Computed values

## tetragonal Zn2CdMg2S5 (space group I-4m2, no. 119), (100) surface plane, film 5.9 angstroms in thickness
HSE06 results
calculated energy band gap: 3.38 eV

## alpha-P3N5 (space group C2/c), Se substituting for N (site 3 of 3), 1 in 30
HSE06 results
calculated max. energy gap near E_F: 1.873 eV
calculated E_gap (HOMO-LUMO): 1.231 eV
total spin magnetic moment of the cell: 1 μB
largest atomic spin magnetic moment: 0.098 μB
lab value: P3N5 (amorphous): optical gap = 5.1 eV (film, approximate value)

## tetragonal CoRh (space group P4mm, no. 99), (110) surface plane, film 3.7 angstroms in thickness
r2SCAN results
density of states within about 0.2 eV of the Fermi energy: 0.939 states/eV per atom
degree of spin polarisation around E_F: -59.84 %
largest atomic spin magnetic moment: 2.180 μB

## rhombohedral GaS (space group R-3m, no. 166), Si substituting for S, 1 out of 14
HSE06 results
calculated E_gap (HOMO-LUMO): 0.953 eV